First-principles data

Within DFT-r2SCAN, ordered In₀.₅Al₀.₅BAs₂ (Pmm2) is found to have a D_calc of 5.009 g/cm3, a mean nearest-neighbour (NN) spacing of 2.248 Å, a length of lattice vector a of 3.705 Å, a b lattice parameter of 7.421 Å, a unit-cell parameter c of 5.584 Å and a d_avg (As site to first-shell neighbours) of 2.226 Å. Within DFT (LDA), AgAuS₂ (C2/m) is found to have a N(E) within ~0.2 eV of E_F of 0.177 states/eV per atom and an avg. Fermi velocity v_F of 4.769 10⁵ m/s.